Computed values

Within DFT (r2SCAN), Ge1 Nb1 Ni1 [Pnma] (r2SCAN-relaxed structure, b < a < c) is found to have a mean Fermi velocity of 2.76 ×10⁵ m/s. Within r2SCAN+SOC, B2 Li2 Rh3 [Pbam] (DFT-r2SCAN optimised structure, c_0 < a_0 < b_0) is found to have a mean Fermi velocity of 6.71 ×10⁵ m/s. Within LAK, TaPt3 [P21/m] (r2SCAN structure, axes a < b < c) is found to have a mean Fermi velocity of 4.23 ×10⁵ m/s. Within DFT (r2SCAN), Lu2Pd2Pb [P4/mbm] (r2SCAN structure) is found to have a mean Fermi velocity of 6.76 ×10⁵ m/s. cubic BaPtAs (crystal structure from r2SCAN) was studied in DFT (r2SCAN) (remark: without dispersion, so weakly bound layers or chains may lie too far apart), where its mean Fermi velocity equals 3.11 ×10⁵ m/s. Au2 Si2 Sr1 [I4/mmm] (crystal structure from r2SCAN) was studied in LAK, where its mean Fermi velocity equals 9.41 ×10⁵ m/s. B1 Cu1 Ir1 [Fdd2] (DFT-r2SCAN optimised structure, c_0 < a_0 < b_0) was studied in hybrid DFT (HSE06), where its mean Fermi velocity equals 5.52 ×10⁵ m/s. La3 N6 Ta2 [I4/mmm] (crystal structure from r2SCAN) was studied in r2SCAN+SOC, where its mean Fermi velocity equals 5.86 ×10⁵ m/s.